We ran PBEsol on Pt replacing Pd (Pt_Pd) (site 4 of 5) in TaFePd14 (P4/mmm, no. 123) (substituted fraction x = 1/28) and found that its DOS near E_F (about ±0.4 eV) is 1.027 states/eV per atom, its spin polarization near E_F is -9.88 %, its total magnetization of the cell is 8.616 μB and its largest local magnetic moment (spin contribution) is 3.304 μB.